Crystal & Symmetry & System & Method & m_e* [m₀] \\
\hline
ordered Ga₀.₅Al₀.₅Sb & Pm & -0.8% uniaxial strain parallel to [010] & GGA-PBEsol & 0.04 \\
HfZr₂SnO₈ & Amm2 & - & mBJ & 0.70 \\
YLuO3 & P3m1 & +3% biaxial strain in the (0001) plane & LAK & 0.90 \\
HfSSe & - & two-dimensional structure & LDA & 0.37 \\